{"compound": "Br as an interstitial at the interface of GaP on Si(001)", "system": "1.69×10¹⁴ per cm²", "method": "hybrid DFT (HSE06)", "segregation energy from bulk Si [eV]": -0.30}
{"compound": "Se substituting for Si at the Si(110)/SiO2 interface (graded model)", "system": "impurity sheet density 0.8×10¹⁴ cm⁻²", "method": "DFT (r2SCAN)", "remark": "another sort of site lies lower; an idealized interface; this method failed its lab check", "segregation energy from bulk Si [eV]": -0.80, "upward shift of the SiO2 band edges relative to silicon caused by the dopant [eV]": 0.13}